Calculated properties

formula & case & functional & remark & result \\
\hline
amorphous Si$_{3}$N$_{4}$ substrate covered with NH$_{2}$ at 4.3 per nm² and NH at 4.3 per nm² & etch step (*N)2Si(OH)2 + H2O(g) + H2O(g) → (*N)Si(OH)3 + *NH + H2O(g) (H2O breaking the Si-N back bond, with a second H2O as the proton's relay; once the site has reacted with 1 H2O), at the silicon atom that originally has 1.65 and 1.66 Å Si-O bonds and 1.74 and 1.74 Å Si-N bonds, losing the 1.74 Å bond, 1.16 nm² per cell & r2SCAN+rVV10 & its edge-sharing tetrahedra may be unusually reactive; one patch of a glass that a learned potential made; one site of one small amorphous model; the surface is metastable, as it has a lower form & length of the new Si-O bond in the product 1.64 Å; length of the new N-H bond in the product 1.01 Å \\
α-cristobalite SiO$_{2}$(101) surface with 4.9 single silanol groups/nm² & reaction Zn-O-H* + SiH(NMe2)3 → Zn-O-SiH(NMe2)2* + HNMe2 (next cycle's ligand exchange; following O-H* + ZnMe2 → O-ZnMe* + CH4 and then O-ZnMe* + H2O → O-Zn(OH)* + CH4; the grafted Zn is bonded to one O and one OH of the surface), 1.63 nm² surface cell & r2SCAN+rVV10 & the reference surface relaxed to a lower form & length of the new Si-O bond in the product 1.68 Å \\
Si(100)-(2×1), with one H on each dimer atom & etch step (*Si)2(*SiH)SiH + H2O2(g) → (*Si)(*SiH)SiH(OH) + *Si(OH) (H2O2 breaking the Si-Si back bond; biaxially strained by -2%), 1.14 nm² cell & r2SCAN+rVV10 & - & length of the new Si-O bond in the product (shorter of two) 1.68 Å; length of the new Si-O bond in the product (longer of two) 1.71 Å \\